Simulation summary

Formula & Space group & Functional & Result \\
\hline
tetragonal NbCuGa & I4/mmm, No. 139 & r2SCAN & main component Vzz of the EFG tensor at Nb -0.40 ×10²¹ V/m²; EFG asymmetry parameter η at the Nb site 0.00; modulus of the niobium nuclear quadrupole coupling e²Qq/h 3.13 MHz; highest-frequency Nb NQR line 0.521 MHz; main component Vzz of the EFG tensor at Cu 2.00 ×10²¹ V/m²; EFG asymmetry parameter η at the Cu site 0.24 \\
Ca4CuAg3 & Pmm2 & r2SCAN & main component Vzz of the EFG tensor at Cu -2.89 ×10²¹ V/m²; EFG asymmetry parameter η at the Cu site 0.65; modulus of the copper nuclear quadrupole coupling e²Qq/h 15.4 MHz; highest-frequency Cu NQR line 8.22 MHz \\
tetragonal Sr₂AgAu₄Al₃ & P4̄m2, No. 115 & r2SCAN & main component Vzz of the EFG tensor at Sr -1.69 ×10²¹ V/m²; EFG asymmetry parameter η at the Sr site 0.98; modulus of the strontium nuclear quadrupole coupling e²Qq/h 12.4 MHz; highest-frequency Sr NQR line 1.90 MHz; main component Vzz of the EFG tensor at Ag 4.62 ×10²¹ V/m²; EFG asymmetry parameter η at the Ag site 0.00 \\
tetragonal Hf₂Cu₃Ag & P4mm, No. 99 & r2SCAN & main component Vzz of the EFG tensor at Ag 2.78 ×10²¹ V/m²; EFG asymmetry parameter η at the Ag site 0.00 \\
tetragonal Ca₂ScAu₄Ga₃ & P4̄m2, No. 115 & r2SCAN & main component Vzz of the EFG tensor at Ca 0.84 ×10²¹ V/m²; EFG asymmetry parameter η at the Ca site 0.86; modulus of the calcium nuclear quadrupole coupling e²Qq/h 0.833 MHz; highest-frequency Ca NQR line 0.164 MHz; main component Vzz of the EFG tensor at Sc 1.89 ×10²¹ V/m²; EFG asymmetry parameter η at the Sc site 0.00 \\
triclinic C₁₅H₁₀ClFO₂S & P1̄, No. 2 & r²SCAN+rVV10 & main component Vzz of the EFG tensor at S -19.5 ×10²¹ V/m²; EFG asymmetry parameter η at the S site 0.20; modulus of the sulfur nuclear quadrupole coupling e²Qq/h 32.7 MHz; highest-frequency S NQR line 16.5 MHz; main component Vzz of the EFG tensor at Cl 34.6 ×10²¹ V/m²; EFG asymmetry parameter η at the Cl site 0.15 \\
orthorhombic La₃InAl & Cmcm, No. 63 & r2SCAN & main component Vzz of the EFG tensor at In -2.09 ×10²¹ V/m²; EFG asymmetry parameter η at the In site 0.05; modulus of the indium nuclear quadrupole coupling e²Qq/h 39.0 MHz; highest-frequency In NQR line 6.50 MHz; main component Vzz of the EFG tensor at Al -0.12 ×10²¹ V/m²; EFG asymmetry parameter η at the Al site 0.36 \\
C12H10CdN2O4 & I4122 & r²SCAN+rVV10 & main component Vzz of the EFG tensor at N -7.23 ×10²¹ V/m²; EFG asymmetry parameter η at the N site 0.21; modulus of the nitrogen nuclear quadrupole coupling e²Qq/h 3.57 MHz; highest-frequency N NQR line 2.86 MHz; main component Vzz of the EFG tensor at Cd -5.10 ×10²¹ V/m²; EFG asymmetry parameter η at the Cd site 0.95 \\
orthorhombic LaMgGa₂ & Pnma, No. 62 & r2SCAN & main component Vzz of the EFG tensor at La -2.54 ×10²¹ V/m²; EFG asymmetry parameter η at the La site 0.94; modulus of the lanthanum nuclear quadrupole coupling e²Qq/h 12.6 MHz; highest-frequency La NQR line 2.45 MHz; main component Vzz of the EFG tensor at Mg 0.61 ×10²¹ V/m²; EFG asymmetry parameter η at the Mg site 0.60 \\
La4Sb2AsN2 & C2/m & r²SCAN+rVV10 & main component Vzz of the EFG tensor at Sb 29.2 ×10²¹ V/m²; EFG asymmetry parameter η at the Sb site 0.82; modulus of the antimony nuclear quadrupole coupling e²Qq/h 383 MHz; highest-frequency Sb NQR line 104 MHz; main component Vzz of the EFG tensor at As 5.14 ×10²¹ V/m²; EFG asymmetry parameter η at the As site 0.81 \\
cubic ZrB₁₂ & Fm3̄m, No. 225 & r2SCAN & main component Vzz of the EFG tensor at Zr 0.00 ×10²¹ V/m²; main component Vzz of the EFG tensor at B 1.13 ×10²¹ V/m²; EFG asymmetry parameter η at the B site 0.91; modulus of the boron nuclear quadrupole coupling e²Qq/h 1.11 MHz; highest-frequency B NQR line 0.627 MHz \\
α-Na₂CuP₂O₇ & - & r²SCAN+U & main component Vzz of the EFG tensor at Cu -16.0 ×10²¹ V/m²; EFG asymmetry parameter η at the Cu site 0.45; modulus of the copper nuclear quadrupole coupling e²Qq/h 85.3 MHz; highest-frequency Cu NQR line 44.1 MHz \\
monoclinic K₂TiO₂Se & C2/c, No. 15 & r2SCAN & main component Vzz of the EFG tensor at K 1.10 ×10²¹ V/m²; EFG asymmetry parameter η at the K site 0.81; modulus of the potassium nuclear quadrupole coupling e²Qq/h 1.61 MHz; highest-frequency K NQR line 0.887 MHz; main component Vzz of the EFG tensor at Ti 6.05 ×10²¹ V/m²; EFG asymmetry parameter η at the Ti site 0.71 \\
monoclinic Li₈CuN₃ & C2/m, No. 12 & r2SCAN & main component Vzz of the EFG tensor at Cu -12.5 ×10²¹ V/m²; EFG asymmetry parameter η at the Cu site 0.01; modulus of the copper nuclear quadrupole coupling e²Qq/h 66.4 MHz; highest-frequency Cu NQR line 33.2 MHz \\
orthorhombic Mn₈Si₂B₃ & Pmmn, No. 59 & r2SCAN & main component Vzz of the EFG tensor at Si 3.75 ×10²¹ V/m²; EFG asymmetry parameter η at the Si site 0.41 \\
trigonal CsInSnCl₆ & P312, No. 149 & r²SCAN+rVV10 & main component Vzz of the EFG tensor at Cs -3.98 ×10²¹ V/m²; EFG asymmetry parameter η at the Cs site 0.00; modulus of the cesium nuclear quadrupole coupling e²Qq/h 0.330 MHz; highest-frequency Cs NQR line 0.071 MHz; main component Vzz of the EFG tensor at In -0.38 ×10²¹ V/m²; EFG asymmetry parameter η at the In site 0.00 \\
Ca2Zn3GaGe4 & P-4m2 & r2SCAN & main component Vzz of the EFG tensor at Ca 0.60 ×10²¹ V/m²; EFG asymmetry parameter η at the Ca site 0.33; modulus of the calcium nuclear quadrupole coupling e²Qq/h 0.597 MHz; highest-frequency Ca NQR line 0.126 MHz; main component Vzz of the EFG tensor at Ga -4.23 ×10²¹ V/m²; EFG asymmetry parameter η at the Ga site 0.00 \\
tetragonal Ba₄Sm₂Cu₂O₉ & P4̄n2, No. 118 & r²SCAN+U & main component Vzz of the EFG tensor at Ba -12.7 ×10²¹ V/m²; EFG asymmetry parameter η at the Ba site 0.88; modulus of the barium nuclear quadrupole coupling e²Qq/h 72.2 MHz; highest-frequency Ba NQR line 40.5 MHz; main component Vzz of the EFG tensor at Cu -6.45 ×10²¹ V/m²; EFG asymmetry parameter η at the Cu site 0.04 \\
tetragonal NaLiCu₂Cl₄ & I4̄2m, No. 121 & r2SCAN & main component Vzz of the EFG tensor at Na 0.094 ×10²¹ V/m²; EFG asymmetry parameter η at the Na site 0.00; modulus of the sodium nuclear quadrupole coupling e²Qq/h 0.237 MHz; highest-frequency Na NQR line 0.118 MHz; main component Vzz of the EFG tensor at Li -0.049 ×10²¹ V/m²; EFG asymmetry parameter η at the Li site 0.00 \\
monoclinic La₆SbS₅ & C2/m, No. 12 & r²SCAN+rVV10 & main component Vzz of the EFG tensor at Sb -0.57 ×10²¹ V/m²; EFG asymmetry parameter η at the Sb site 0.27; modulus of the antimony nuclear quadrupole coupling e²Qq/h 7.48 MHz; highest-frequency Sb NQR line 2.21 MHz \\
KCdCl3 & Pnma & r²SCAN+rVV10 & main component Vzz of the EFG tensor at K -0.60 ×10²¹ V/m²; EFG asymmetry parameter η at the K site 0.49; modulus of the potassium nuclear quadrupole coupling e²Qq/h 0.882 MHz; highest-frequency K NQR line 0.458 MHz; main component Vzz of the EFG tensor at Cd -4.77 ×10²¹ V/m²; EFG asymmetry parameter η at the Cd site 0.91 \\
monoclinic RbAgBaI₄ & P2₁/m, No. 11 & r²SCAN+rVV10 & main component Vzz of the EFG tensor at Rb -1.68 ×10²¹ V/m²; EFG asymmetry parameter η at the Rb site 0.33; modulus of the rubidium nuclear quadrupole coupling e²Qq/h 5.43 MHz; highest-frequency Rb NQR line 2.77 MHz; main component Vzz of the EFG tensor at Ag -2.24 ×10²¹ V/m²; EFG asymmetry parameter η at the Ag site 0.53 \\
orthorhombic Ta₄Ga₂N & Pbam, No. 55 & r2SCAN & main component Vzz of the EFG tensor at Ga -8.72 ×10²¹ V/m²; EFG asymmetry parameter η at the Ga site 0.64; modulus of the gallium nuclear quadrupole coupling e²Qq/h 36.0 MHz; highest-frequency Ga NQR line 19.2 MHz; main component Vzz of the EFG tensor at N 0.44 ×10²¹ V/m²; EFG asymmetry parameter η at the N site 0.98 \\
Mn2V2O7 & P21/c & r²SCAN+U & main component Vzz of the EFG tensor at Mn 3.49 ×10²¹ V/m²; EFG asymmetry parameter η at the Mn site 0.47; modulus of the manganese nuclear quadrupole coupling e²Qq/h 27.9 MHz; highest-frequency Mn NQR line 8.05 MHz; main component Vzz of the EFG tensor at V 5.26 ×10²¹ V/m²; EFG asymmetry parameter η at the V site 0.62 \\